We ran r2SCAN with HSE06 band edges on Mg on Cu's site in Cu2GaAlSe4 in I-42m (in the growth that favours it most) and found that its defect formation energy ΔH_D,q (q = +1, E_F = E_V) is -0.14 eV and its defect formation energy ΔH_D,q (q = 0, E_F = E_V) is 1.21 eV.
We ran r2SCAN+rVV10 with HSE06 band edges on a S-on-Sb antisite (S_Sb) in monoclinic YSbS3 in P21/m, No. 11 (Δμ at the growth limit of lowest defect ΔH_f) and found that its defect formation energy ΔH_D,q (q = +1, E_F = E_V) is 1.00 eV, its defect formation energy ΔH_D,q (q = 0, E_F = E_V) is 1.68 eV and its defect formation energy ΔH_D,q (q = -1, E_F = E_V) is 1.76 eV.